Simulation summary

Task: estimate the PBEsol + Boltzmann transport with a constant mean free path result for Na2Au [I4/mcm] (r2SCAN structure) (remark: not checked against measurements).
Answer: transverse orbital magnetoresistance Δρ/ρ (averaged over three axes, with field times mean free path at 100 T nm) 2.2 %, transverse orbital magnetoresistance Δρ/ρ (averaged over three axes, with field times mean free path at 1000 T nm) 47 %, longitudinal orbital magnetoresistance Δρ/ρ (averaged over three axes, with field times mean free path at 100 T nm) 1.3 % and longitudinal orbital magnetoresistance Δρ/ρ (averaged over three axes, with field times mean free path at 1000 T nm) 16 %

Q: What does PBEsol + Boltzmann transport with a constant mean free path give for La3Ru8B6 [Fmmm] (r2SCAN structure, axes a < b < c) (remark: not checked against measurements)?
A: The transverse orbital magnetoresistance Δρ/ρ (averaged over three axes, with field times mean free path at 100 T nm) is 3.6 %, the transverse orbital magnetoresistance Δρ/ρ (averaged over three axes, with field times mean free path at 1000 T nm) is 65 %, the longitudinal orbital magnetoresistance Δρ/ρ (averaged over three axes, with field times mean free path at 100 T nm) is 1.4 % and the longitudinal orbital magnetoresistance Δρ/ρ (averaged over three axes, with field times mean free path at 1000 T nm) is 20 %.

Q: What does LAK + Boltzmann transport with a constant mean free path give for V3GeN [Cmcm] (r2SCAN structure, axes a < c < b) (remark: not checked against measurements; a lower, magnetic state may exist)?
A: The transverse orbital magnetoresistance Δρ/ρ (averaged over three axes, with field times mean free path at 100 T nm) is 2.0 %, the transverse orbital magnetoresistance Δρ/ρ (averaged over three axes, with field times mean free path at 1000 T nm) is 39 %, the longitudinal orbital magnetoresistance Δρ/ρ (averaged over three axes, with field times mean free path at 100 T nm) is 0.84 % and the longitudinal orbital magnetoresistance Δρ/ρ (averaged over three axes, with field times mean free path at 1000 T nm) is 16 %.

Task: estimate the r2SCAN with spin–orbit coupling + Boltzmann transport with a constant mean free path result for Ti2Rh [I4/mmm] (r2SCAN structure) (remark: not checked against measurements).
Answer: transverse orbital magnetoresistance Δρ/ρ (averaged over three axes, with field times mean free path at 100 T nm) 0.44 %, transverse orbital magnetoresistance Δρ/ρ (averaged over three axes, with field times mean free path at 1000 T nm) 19 %, longitudinal orbital magnetoresistance Δρ/ρ (averaged over three axes, with field times mean free path at 100 T nm) 0.22 % and longitudinal orbital magnetoresistance Δρ/ρ (averaged over three axes, with field times mean free path at 1000 T nm) 11 %

Task: estimate the LAK + Boltzmann transport with a constant mean free path result for ScRhSi2 [Pnma] (r2SCAN structure, axes b < a < c) (remark: not checked against measurements).
Answer: transverse orbital magnetoresistance Δρ/ρ (averaged over three axes, with field times mean free path at 100 T nm) 3.1 %, transverse orbital magnetoresistance Δρ/ρ (averaged over three axes, with field times mean free path at 1000 T nm) 74 %, longitudinal orbital magnetoresistance Δρ/ρ (averaged over three axes, with field times mean free path at 100 T nm) 1.3 % and longitudinal orbital magnetoresistance Δρ/ρ (averaged over three axes, with field times mean free path at 1000 T nm) 22 %

Task: estimate the LAK + Boltzmann transport with a constant mean free path result for D022 NbGa3 (r2SCAN structure) (remark: not checked against measurements).
Answer: transverse orbital magnetoresistance Δρ/ρ (averaged over three axes, with field times mean free path at 100 T nm) 3.5 %, transverse orbital magnetoresistance Δρ/ρ (averaged over three axes, with field times mean free path at 1000 T nm) 84 %, longitudinal orbital magnetoresistance Δρ/ρ (averaged over three axes, with field times mean free path at 100 T nm) 0.83 % and longitudinal orbital magnetoresistance Δρ/ρ (averaged over three axes, with field times mean free path at 1000 T nm) 7.4 %

Q: What does r2SCAN + Boltzmann transport with a constant mean free path give for YAu2 [I4/mmm] (r2SCAN structure) (remark: not checked against measurements)?
A: The transverse orbital magnetoresistance Δρ/ρ (averaged over three axes, with field times mean free path at 100 T nm) is 0.48 %, the transverse orbital magnetoresistance Δρ/ρ (averaged over three axes, with field times mean free path at 1000 T nm) is 20 %, the longitudinal orbital magnetoresistance Δρ/ρ (averaged over three axes, with field times mean free path at 100 T nm) is 0.25 % and the longitudinal orbital magnetoresistance Δρ/ρ (averaged over three axes, with field times mean free path at 1000 T nm) is 12 %.

Q: What does PBEsol + Boltzmann transport with a constant mean free path give for tungsten diarsenide [C2/m] (r2SCAN structure, axes b < c < a) (remark: not checked against measurements)?
A: The transverse orbital magnetoresistance Δρ/ρ (averaged over three axes, with field times mean free path at 100 T nm) is 1.5 %, the transverse orbital magnetoresistance Δρ/ρ (averaged over three axes, with field times mean free path at 1000 T nm) is 54 %, the longitudinal orbital magnetoresistance Δρ/ρ (averaged over three axes, with field times mean free path at 100 T nm) is 0.79 % and the longitudinal orbital magnetoresistance Δρ/ρ (averaged over three axes, with field times mean free path at 1000 T nm) is 24 %.

Task: estimate the r2SCAN + Boltzmann transport with a constant mean free path result for Ni2Ga [P63/mmc] (r2SCAN structure) (remark: not checked against measurements; the lattice has imaginary phonons at 295 K in one or more functionals).
Answer: transverse orbital magnetoresistance Δρ/ρ (averaged over three axes, with field times mean free path at 100 T nm) 0.43 %, transverse orbital magnetoresistance Δρ/ρ (averaged over three axes, with field times mean free path at 1000 T nm) 17 %, longitudinal orbital magnetoresistance Δρ/ρ (averaged over three axes, with field times mean free path at 100 T nm) 0.16 % and longitudinal orbital magnetoresistance Δρ/ρ (averaged over three axes, with field times mean free path at 1000 T nm) 4.4 %

Q: What does r2SCAN with spin–orbit coupling + Boltzmann transport with a constant mean free path give for La2Cu2In [P4/mbm] (r2SCAN structure) (remark: not checked against measurements)?
A: The transverse orbital magnetoresistance Δρ/ρ (averaged over three axes, with field times mean free path at 100 T nm) is 3.2 %, the transverse orbital magnetoresistance Δρ/ρ (averaged over three axes, with field times mean free path at 1000 T nm) is 61 %, the longitudinal orbital magnetoresistance Δρ/ρ (averaged over three axes, with field times mean free path at 100 T nm) is 1.1 % and the longitudinal orbital magnetoresistance Δρ/ρ (averaged over three axes, with field times mean free path at 1000 T nm) is 21 %.

Q: What does LAK + Boltzmann transport with a constant mean free path give for Mo2As3 [C2/m] (r2SCAN structure, axes b < c < a) (remark: not checked against measurements)?
A: The transverse orbital magnetoresistance Δρ/ρ (averaged over three axes, with field times mean free path at 100 T nm) is 2.6 %, the transverse orbital magnetoresistance Δρ/ρ (averaged over three axes, with field times mean free path at 1000 T nm) is 75 %, the longitudinal orbital magnetoresistance Δρ/ρ (averaged over three axes, with field times mean free path at 100 T nm) is 1.3 % and the longitudinal orbital magnetoresistance Δρ/ρ (averaged over three axes, with field times mean free path at 1000 T nm) is 27 %.

Q: What does PBEsol + Boltzmann transport with a constant mean free path give for Pd5InSe [P4/mmm] (r2SCAN structure) (remark: not checked against measurements)?
A: The transverse orbital magnetoresistance Δρ/ρ (averaged over three axes, with field times mean free path at 100 T nm) is 1.3 %, the transverse orbital magnetoresistance Δρ/ρ (averaged over three axes, with field times mean free path at 1000 T nm) is 37 %, the longitudinal orbital magnetoresistance Δρ/ρ (averaged over three axes, with field times mean free path at 100 T nm) is 0.74 % and the longitudinal orbital magnetoresistance Δρ/ρ (averaged over three axes, with field times mean free path at 1000 T nm) is 17 %.

Task: estimate the PBEsol + Boltzmann transport with a constant mean free path result for YCu2Si2 [I4/mmm] (r2SCAN structure) (remark: not checked against measurements).
Answer: transverse orbital magnetoresistance Δρ/ρ (averaged over three axes, with field times mean free path at 100 T nm) 0.70 %, transverse orbital magnetoresistance Δρ/ρ (averaged over three axes, with field times mean free path at 1000 T nm) 23 %, longitudinal orbital magnetoresistance Δρ/ρ (averaged over three axes, with field times mean free path at 100 T nm) 0.55 % and longitudinal orbital magnetoresistance Δρ/ρ (averaged over three axes, with field times mean free path at 1000 T nm) 21 %

Q: What does r2SCAN + Boltzmann transport with a constant mean free path give for BaSn [Cmcm] (r2SCAN structure, axes c < a < b) (remark: not checked against measurements)?
A: The transverse orbital magnetoresistance Δρ/ρ (averaged over three axes, with field times mean free path at 100 T nm) is 1.9 %, the transverse orbital magnetoresistance Δρ/ρ (averaged over three axes, with field times mean free path at 1000 T nm) is 100 %, the longitudinal orbital magnetoresistance Δρ/ρ (averaged over three axes, with field times mean free path at 100 T nm) is 0.24 % and the longitudinal orbital magnetoresistance Δρ/ρ (averaged over three axes, with field times mean free path at 1000 T nm) is 5.0 %.

Q: What does r2SCAN with spin–orbit coupling + Boltzmann transport with a constant mean free path give for Au2PbP2 [Cmcm] (r2SCAN structure, axes a < c < b) (remark: not checked against measurements)?
A: The transverse orbital magnetoresistance Δρ/ρ (averaged over three axes, with field times mean free path at 100 T nm) is 1.8 %, the transverse orbital magnetoresistance Δρ/ρ (averaged over three axes, with field times mean free path at 1000 T nm) is 45 %, the longitudinal orbital magnetoresistance Δρ/ρ (averaged over three axes, with field times mean free path at 100 T nm) is 0.40 % and the longitudinal orbital magnetoresistance Δρ/ρ (averaged over three axes, with field times mean free path at 1000 T nm) is 8.6 %.

Q: What does r2SCAN with spin–orbit coupling + Boltzmann transport with a constant mean free path give for SrMg2Pd [Cmcm] (r2SCAN structure, axes a < c < b) (remark: not checked against measurements)?
A: The transverse orbital magnetoresistance Δρ/ρ (averaged over three axes, with field times mean free path at 100 T nm) is 3.4 %, the transverse orbital magnetoresistance Δρ/ρ (averaged over three axes, with field times mean free path at 1000 T nm) is 69 %, the longitudinal orbital magnetoresistance Δρ/ρ (averaged over three axes, with field times mean free path at 100 T nm) is 1.2 % and the longitudinal orbital magnetoresistance Δρ/ρ (averaged over three axes, with field times mean free path at 1000 T nm) is 18 %.

Task: estimate the r2SCAN + Boltzmann transport with a constant mean free path result for Nb5Te4 [I4/m] (r2SCAN structure) (remark: not checked against measurements).
Answer: transverse orbital magnetoresistance Δρ/ρ (averaged over three axes, with field times mean free path at 100 T nm) 1.9 %, transverse orbital magnetoresistance Δρ/ρ (averaged over three axes, with field times mean free path at 1000 T nm) 58 %, longitudinal orbital magnetoresistance Δρ/ρ (averaged over three axes, with field times mean free path at 100 T nm) 1.0 % and longitudinal orbital magnetoresistance Δρ/ρ (averaged over three axes, with field times mean free path at 1000 T nm) 23 %

Task: estimate the PBEsol + Boltzmann transport with a constant mean free path result for LuNiGa4 [Cmcm] (r2SCAN structure, axes a < c < b) (remark: not checked against measurements).
Answer: transverse orbital magnetoresistance Δρ/ρ (averaged over three axes, with field times mean free path at 100 T nm) 2.8 %, transverse orbital magnetoresistance Δρ/ρ (averaged over three axes, with field times mean free path at 1000 T nm) 57 %, longitudinal orbital magnetoresistance Δρ/ρ (averaged over three axes, with field times mean free path at 100 T nm) 1.7 % and longitudinal orbital magnetoresistance Δρ/ρ (averaged over three axes, with field times mean free path at 1000 T nm) 26 %

Q: What does r2SCAN with spin–orbit coupling + Boltzmann transport with a constant mean free path give for Y3Ir [Pnma] (r2SCAN structure, axes c < a < b) (remark: not checked against measurements)?
A: The transverse orbital magnetoresistance Δρ/ρ (averaged over three axes, with field times mean free path at 100 T nm) is 4.9 %, the transverse orbital magnetoresistance Δρ/ρ (averaged over three axes, with field times mean free path at 1000 T nm) is 120 %, the longitudinal orbital magnetoresistance Δρ/ρ (averaged over three axes, with field times mean free path at 100 T nm) is 1.6 % and the longitudinal orbital magnetoresistance Δρ/ρ (averaged over three axes, with field times mean free path at 1000 T nm) is 22 %.

Q: What does PBEsol + Boltzmann transport with a constant mean free path give for SrAu2Al2 [P4/nmm] (r2SCAN structure) (remark: not checked against measurements)?
A: The transverse orbital magnetoresistance Δρ/ρ (averaged over three axes, with field times mean free path at 100 T nm) is 3.0 %, the transverse orbital magnetoresistance Δρ/ρ (averaged over three axes, with field times mean free path at 1000 T nm) is 91 %, the longitudinal orbital magnetoresistance Δρ/ρ (averaged over three axes, with field times mean free path at 100 T nm) is 1.4 % and the longitudinal orbital magnetoresistance Δρ/ρ (averaged over three axes, with field times mean free path at 1000 T nm) is 20 %.

Task: estimate the r2SCAN + Boltzmann transport with a constant mean free path result for cesium [Fm-3m] (r2SCAN structure) (remark: not checked against measurements).
Answer: transverse orbital magnetoresistance Δρ/ρ (averaged over three axes, with field times mean free path at 100 T nm) 0.022 %, transverse orbital magnetoresistance Δρ/ρ (averaged over three axes, with field times mean free path at 1000 T nm) 0.58 %, longitudinal orbital magnetoresistance Δρ/ρ (averaged over three axes, with field times mean free path at 100 T nm) 0.026 % and longitudinal orbital magnetoresistance Δρ/ρ (averaged over three axes, with field times mean free path at 1000 T nm) 0.65 %

Task: estimate the r2SCAN with spin–orbit coupling + Boltzmann transport with a constant mean free path result for La7Os4C9 [C2/m] (r2SCAN structure, axes b < c < a) (remark: not checked against measurements).
Answer: transverse orbital magnetoresistance Δρ/ρ (averaged over three axes, with field times mean free path at 100 T nm) 1.7 %, transverse orbital magnetoresistance Δρ/ρ (averaged over three axes, with field times mean free path at 1000 T nm) 45 %, longitudinal orbital magnetoresistance Δρ/ρ (averaged over three axes, with field times mean free path at 100 T nm) 0.93 % and longitudinal orbital magnetoresistance Δρ/ρ (averaged over three axes, with field times mean free path at 1000 T nm) 31 %

Q: What does r2SCAN with spin–orbit coupling + Boltzmann transport with a constant mean free path give for ZrCuSiAs [P4/nmm] (r2SCAN structure) (remark: not checked against measurements)?
A: The transverse orbital magnetoresistance Δρ/ρ (averaged over three axes, with field times mean free path at 100 T nm) is 2.9 %, the transverse orbital magnetoresistance Δρ/ρ (averaged over three axes, with field times mean free path at 1000 T nm) is 99 %, the longitudinal orbital magnetoresistance Δρ/ρ (averaged over three axes, with field times mean free path at 100 T nm) is 1.4 % and the longitudinal orbital magnetoresistance Δρ/ρ (averaged over three axes, with field times mean free path at 1000 T nm) is 46 %.

Q: What does PBEsol + Boltzmann transport with a constant mean free path give for YPdZn [P-62m] (r2SCAN structure) (remark: not checked against measurements)?
A: The transverse orbital magnetoresistance Δρ/ρ (averaged over three axes, with field times mean free path at 100 T nm) is 3.2 %, the transverse orbital magnetoresistance Δρ/ρ (averaged over three axes, with field times mean free path at 1000 T nm) is 63 %, the longitudinal orbital magnetoresistance Δρ/ρ (averaged over three axes, with field times mean free path at 100 T nm) is 1.9 % and the longitudinal orbital magnetoresistance Δρ/ρ (averaged over three axes, with field times mean free path at 1000 T nm) is 30 %.